Simulation summary

formula; symmetry; case; theory; result
tetragonal CrPt₆Y; P4/mmm, No. 123; -; vdW-DF-cx; "density of states within about 0.4 eV of the Fermi level 1.002 states/eV per atom; spin polarisation near the Fermi level 41.13 %; largest spin moment on one atom 2.727 μB"
tetragonal AlGa₂; P4/mmm, No. 123; -; DFT (PBEsol); density of states within about 0.4 eV of the Fermi level 0.400 states/eV per atom
monoclinic Al₅AsN₄; Cm, No. 8; point defect In(Al) (next to 4 N), 1/15 substitution; r2SCAN+SOC; density of states within about 0.4 eV of the Fermi level 0.089 states/eV per atom
orthorhombic BaNaO₆Ta₂; Cmmm, No. 65; neutral point defect V(O) (site 2 of 2), supercell size: 30 atoms; r2SCAN+D3(BJ); density of states within about 0.4 eV of the Fermi level 0.216 states/eV per atom